crystal, symmetry, system, functional, result
orthorhombic iron disilicide, -, "Fe-site W (site 2 of 2), sublattice concentration 1/8", GGA-PBEsol, ΔE_sub 2.34 eV
AlGa2InSe6, "C2/c, no. 15", "(001)-oriented surface, thickness t = 9.8 Å", HSE, electron affinity (EA) 4.51 eV